Simulation summary

formula; system; method; remark; result
InGaZnO₄ in the amorphous state; "O atom (bonded to 1 In and 3 Ga; 2.63 Å from the defect) at an O vacancy (charge +2; the missing O was bonded to 1 In, 1 Ga and 1 Zn; nearest metals Ga at 2.1 Å, Zn at 2.1 Å, In at 2.5 Å, Ga at 3.0 Å and Zn at 3.4 Å)"; LAK on r2SCAN geometries; "such values missed their lab check; a learned potential made the glass"; ¹⁷O QCC (C_Q) -2.64 MHz
a Si dangling bond (backed by three C) near the interface of SiO2 on 4H-SiC(11-20); 0.8 Å into the 4H-SiC from interface 1, total charge 0, reaction: Si• + H2 → Si-H + H; HISS + transition-state theory with a kT/h prefactor; "one path at one site in one model; the same calculation in HSE06 missed its lab check"; "log10 of the forward rate constant (s⁻¹) from the ZPE-corrected barrier at 125 °C 5.8; log10 of the forward rate constant (s⁻¹) from the ZPE-corrected barrier at 400 °C 8.9"